Calculated properties

Task: estimate the r2SCAN meta-GGA result for SmAu2Si2 (space group I4/mmm).
Answer: width of the hyperbolic range of photon energy 0.00 eV, chroma C* 1.1, lightness L* 76, redness a* 0.00, yellowness b* -1 and least plasma energy over polarisations 5.13 eV

Task: estimate the r2SCAN meta-GGA result for Cd2OZr4 (space group C2/m).
Answer: width of the hyperbolic range of photon energy 0.00 eV, chroma C* 4, lightness L* 76.9, redness a* 1, yellowness b* 4 and least plasma energy over polarisations 2.01 eV

Q: What does r2SCAN meta-GGA give for Ti6Ni7 (space group R-3m)?
A: The width of the hyperbolic range of photon energy is 0.00 eV, the chroma C* is 4, the lightness L* is 81, the redness a* is 4, the yellowness b* is 2 and the least plasma energy over polarisations is 1.42 eV.

Task: estimate the r2SCAN meta-GGA result for BaMg2Sn2 (space group P4/nmm).
Answer: width of the hyperbolic range of photon energy 0.24 eV, chroma C* 1, lightness L* 77, redness a* -1, yellowness b* 0.0 and least plasma energy over polarisations 0.63 eV

Q: What does r2SCAN+rVV10 give for Cd8Li3 (space group R-3m)?
A: The width of the hyperbolic range of photon energy is 0.00 eV, the chroma C* is 4, the lightness L* is 88, the redness a* is -2, the yellowness b* is -3 and the least plasma energy over polarisations is 7.02 eV.

Task: estimate the r2SCAN meta-GGA result for Al2C3Ti5 MAX phase.
Answer: width of the hyperbolic range of photon energy 0.00 eV, chroma C* 2, lightness L* 73, redness a* 2, yellowness b* -2 and least plasma energy over polarisations 1.57 eV

Q: What does r2SCAN meta-GGA give for As2MoTi (space group Pmc2_1)?
A: The width of the hyperbolic range of photon energy is 0.00 eV, the chroma C* is 5, the lightness L* is 75.5, the redness a* is -2, the yellowness b* is 5 and the least plasma energy over polarisations is 1.58 eV.

Q: What does r2SCAN meta-GGA give for HgSnSr (space group P6_3mc)?
A: The width of the hyperbolic range of photon energy is 0.00 eV, the chroma C* is 5, the lightness L* is 85, the redness a* is -2, the yellowness b* is 5 and the least plasma energy over polarisations is 1.16 eV.

Q: What does r2SCAN meta-GGA give for BiSc2Te (space group R-3m)?
A: The width of the hyperbolic range of photon energy is 0.00 eV, the chroma C* is 3, the lightness L* is 67, the redness a* is -1, the yellowness b* is -3 and the least plasma energy over polarisations is 3.99 eV.

Q: What does r2SCAN meta-GGA give for C3CoS6Ta6 (space group C2/m)?
A: The width of the hyperbolic range of photon energy is 0.46 eV, the chroma C* is 6, the lightness L* is 65.1, the redness a* is -1, the yellowness b* is -6 and the least plasma energy over polarisations is 0.97 eV.

Task: estimate the r2SCAN meta-GGA result for As2CrV (space group Pmc2_1).
Answer: width of the hyperbolic range of photon energy 0.00 eV, chroma C* 4, lightness L* 71.5, redness a* 4, yellowness b* 1 and share of sunlight that a flat surface absorbs 52 %

Q: What does r2SCAN meta-GGA give for MnMoV6 (space group P4/mmm)?
A: The width of the hyperbolic range of photon energy is 0.00 eV, the chroma C* is 6, the lightness L* is 82, the redness a* is -1, the yellowness b* is 6 and the least plasma energy over polarisations is 4.04 eV.